First-principles data

[r2SCAN] Ti₄H₅ (I4₁/amd): volume = 9 Å³ per atom
[r2SCAN] Li₂CoOSe (I4/mmm): largest altermagnetic splitting = 0.31 eV, mean altermagnetic splitting = 0.044 eV, lead of the best altermagnetic order over the best other = 5.4 meV per magnetic atom
[PBE] tongbaite (Cr₃C₂): formation energy = -0.1 eV per atom [observed: formation enthalpy = -87.8 kJ/mol (orthorhombic, 298 K)]
[r2SCAN] B2O3 (P1): formation energy = -2.5 eV per atom [observed: B2O3 (hexagonal, P3121): formation enthalpy = -1272 kJ/mol]
[optB86b-vdW] paraelectric SbSI (Pnma): calculated least direct gap = 1.30 eV [observed: smallest direct gap = 1.88 eV (paraelectric, along c, 298 K, E parallel to c, absorption edge)]
[r2SCAN] TmMg₃ (Pm3̄m): density = 4.09 g/cm³, energy above competing phases = 23 meV/atom, states at Fermi level = 0.76 per eV per atom
[HSEsol] KLuI₄ (P2/c): calculated band gap = 4.3 eV
[r2SCAN+rVV10] Cu₂CoCl₆ (Pnnm): volume = 20 Å³ per atom
[PBEsol+DMFT at 600 K] RbRu2O5(OH) (Cm), double counting: following, kelvin: 600: magnetic ions' share of the states at the poorer edge of the gap by DMFT, taken as 0 if there is no gap or a wide band sets it = 0.0 %
[PBE] Tl₂Ca₂O₅ (Cmcm): net magnetic moment = 0.0 μB per atom
[r2SCAN] LuPdPb (F4̄3m): formation energy = -0.7 eV per atom
[PBE] MgTi₂B₂O (Cmmm): density = 4.06 g/cm³, energy above competing phases = 204 meV/atom, cohesive energy = 5.87 eV/atom, states at Fermi level = 0.48 per eV per atom
[r2SCAN+rVV10] Cs4MnS4 (Immm): density = 3.61 g/cm³, energy above competing phases = 126 meV/atom, cohesive energy = 3.25 eV/atom
[r2SCAN] Li₂Co₃Mn₅Se₁₀ (C222): largest atomic moment = 4.13 μB, magnetisation = 0.35 T, size of the spin polarisation at Fermi level = 100 %, lead of parallel spins over the best other order = -130 meV per magnetic atom
[PBE] MgIrGa₂ (Fm3̄m): density = 9.59 g/cm³, energy above competing phases = 123 meV/atom, cohesive energy = 3.79 eV/atom, states at Fermi level = 0.34 per eV per atom
[r2SCAN+rVV10] Y(OH)F₂·H₂O (Pnma), orbitals: F H O Y: exfoliation energy = 73.4 meV/Å², share of F s at the top of a free layer's filled states = 0.0 %, share of F p at the top of a free layer's filled states = 14 %, share of H s at the top of a free layer's filled states = 0.0 %, share of O s at the top of a free layer's filled states = 0.0 %, share of O p at the top of a free layer's filled states = 82 %
[r2SCAN] NiRuP (F-43m): bulk modulus = 240 GPa
[r2SCAN] ThTaO4Cl (P-1): net magnetic moment = 0.0 μB per atom
[r2SCAN] Sr2MnVO6 (I4/mmm): net magnetic moment = 0.4 μB per atom
[r2SCAN] Sr₂C₃ON₄(CO₃) (P1): volume = 12 Å³ per atom
[r2SCAN+rVV10] Zn₈(ClO₄)(NO₃)₁₅ (R3): volume = 12 Å³ per atom
[HSE06] TlFe(SO₄)₂ (P3̄): calculated band gap = 3.3 eV
[r2SCAN+rVV10, at 0 K, by one route] K2CdSiS4 (C2): spontaneous polarisation = 3.5 μC/cm²
[r2SCAN] Na₂Ga₂As₂O (R3m): density = 4.26 g/cm³, energy above competing phases = 3 meV/atom, cohesive energy = 3.30 eV/atom
[HSE06] CaIn₂Se₄ (R3̄m): net magnetic moment = 0.0 μB per atom
[HSE06] vacancy-ordered double perovskite Rb2SnBr6 (Fm-3m): calculated least direct gap = 2.23 eV
[r2SCAN+rVV10] RbCuCl₃ (Pbcn): largest atomic moment = 0.58 μB, magnetisation = 0.00 T, lead of parallel spins over the best other order = -5 meV per magnetic atom
[r2SCAN] Sr₂Cu(PO₄)₂ (C2/m): volume = 14 Å³ per atom
[r2SCAN] antifluorite K₂PtCl₆ (Fm3̄m): density = 3.43 g/cm³, cohesive energy = 3.15 eV/atom [observed: density = 3.5 g/cm³ (cubic, 298 K)]
[r2SCAN] Li2RuF6 (P42/mnm): volume = 11 Å³ per atom
[r2SCAN] Rb2ZrF6 (P-3m1): density = 4.03 g/cm³, energy above competing phases = -12 meV/atom, cohesive energy = 5.06 eV/atom
[r2SCANh] MgBe2H6 (C2/m): calculated band gap = 5.5 eV